Simulation summary

DFT-PBE predicts that ordered SrHf$_{0.25}$Zr$_{0.25}$Ti$_{0.5}$O$_3$ (#139) (remark: doubtful: the cell and its end members may not have kept one structure) has an energy of mixing ΔE$_{mix}$ (reference states: Sr$_2$HfTiO$_6$ and Sr$_2$ZrTiO$_6$, both in space group P4/mmm) of -0.027 meV per atom.